Q: What does r2SCAN meta-GGA give for a neutral missing indium atom ($\mathrm{V_{In}}$) (4-fold site) in Ba$_{2}$AgIn$_{3}$Sn$_{4}$ (space group P-4m2) (30-atom supercell)?
A: The density of states within about 0.4 eV of the Fermi level is 0.334 states/eV per atom.

Q: What does DFT (PBEsol) give for a scandium dopant on a hafnium site ($\mathrm{Sc_{Hf}}$) in HfCo$_{4}$Ga$_{3}$ (space group P4/mmm) (substitution level 1/4)?
A: The density of states within about 0.4 eV of the Fermi level is 0.636 states/eV per atom.

Q: What does AM05 give for a neutral missing indium atom ($\mathrm{V_{In}}$) in Sr$_{2}$In (space group I4/mmm) (27-atom supercell)?
A: The density of states within about 0.4 eV of the Fermi level is 0.799 states/eV per atom.

Q: What does HSE06 hybrid DFT give for a neutral missing nitrogen atom ($\mathrm{V_{N}}$) (site 2 of 2) in Sc$_{3}$Hf$_{2}$ZrN$_{6}$ (space group C2/m) (36-atom supercell)?
A: The density of states within about 0.4 eV of the Fermi level is 0.191 states/eV per atom.

Task: estimate the BEEF-vdW result for In$_{2}$SbAsSn$_{2}$S$_{2}$ (space group Pm).
Answer: density of states within about 0.4 eV of the Fermi level 0.128 states/eV per atom

Task: estimate the HSE06 hybrid DFT result for a sodium dopant on an indium site ($\mathrm{Na_{In}}$) in PtIn$_{2}$ (space group Fm-3m) (substitution level 1/16).
Answer: density of states within about 0.4 eV of the Fermi level 0.323 states/eV per atom

Q: What does BEEF-vdW give for an iridium dopant on an iron site ($\mathrm{Ir_{Fe}}$) in L10 NiFe (space group P4/mmm) (substitution level 1/16)?
A: The density of states within about 0.4 eV of the Fermi level is 0.771 states/eV per atom, the spin polarisation near the Fermi level is -32.92 %, the net spin moment of the cell is 49.52 μB and the largest spin moment on one atom is 2.673 μB.

Task: estimate the HSE06 hybrid DFT result for neutral O in an interstitial position (O_i) in orthorhombic Mo5RuAgAl (space group Pmm2) (32-atom supercell).
Answer: density of states within about 0.4 eV of the Fermi level 0.422 states/eV per atom